DFT results

Formula	Symmetry	System	Functional	Remark	Net moment [μB/atom]
Cu$_2$SnSiO$_6$	Pmm2	sheared by +1.5% between the [100] and [010] axes	PBEsol	not the ground state; doubtful: it relaxed to a cell whose proportions differ from the given one's by over 8%	0.2
Re$_3$S$_3$Se$_2$Te	P3m1	-	rVV10	-	0.1
Y$_4$Ti$_4$Ga$_3$Ge	I4mm	-	LDA	doubtful	0.0
MnRuRhGe	F-43m	-	PBEsol	-	1.0
Fe$_3$Al$_2$Si	P4/mmm	-	BEEF-vdW	doubtful: it relaxed to a cell whose proportions differ from the given one's by over 8%	0.2
MnRh	Pm-3m	-	LDA (VWN)	not the ground state	0.0
CdMn2NAs	Cmcm	-	WC	-	0.0
SrMoF$_6$	C2/m	biaxial ε$_∥$ = +0.75%, (100) plane	HSE03	-	0.2
Au$_7$Co	Fm-3m	-	LDA+SOC	not the ground state	0.2
CrCo$_3$	Pm-3m	fixed CrPd$_3$ cell	WC	-	1.1
Fe$_2$CrCSn	P4/mmm	+3% [001] uniaxial strain	mBEEF	-	1.4
CaCrOTe	Pmn2$_1$	-	PBEsol	-	0.0